| crystal | system | theory | remark | germanium partial atomic charge (IAO scheme, ground state) [e] |
|---|---|---|---|---|
| pseudomorphic Si0.5Ge0.5 on Si(001) | Ge atom (bonded to 2 Si at 2.38 to 2.40 Å and 2 Ge at 2.42 to 2.45 Å; 3.8 Å from the defect's centre; 2.1 Å into the Si0.5Ge0.5 from the interface) at a Ge vacancy (charge -1; spin moment 1 μB; 4.9 Å into the Si0.5Ge0.5 from the interface) in a stack | HSE | one small model of the interface | -0.05 |